[HSE06 hybrid DFT] KBiTe2 (R-3m): calculated least direct gap = 1.89 eV
[r2SCAN+rVV10] OsN3F2 (P-1): highest vibration at Γ, without the longitudinal shift = 2209 cm⁻¹, scattering efficiency of the strongest Raman line between 120 and 400 cm⁻¹ = 185.9 10⁻⁹ per cm and steradian, share of the strongest Raman line between 120 and 400 cm⁻¹ in the spectrum's area = 6 %, scattering efficiency of all the Raman lines between 120 and 400 cm⁻¹, longitudinal ones aside = 407.1 10⁻⁹ per cm and steradian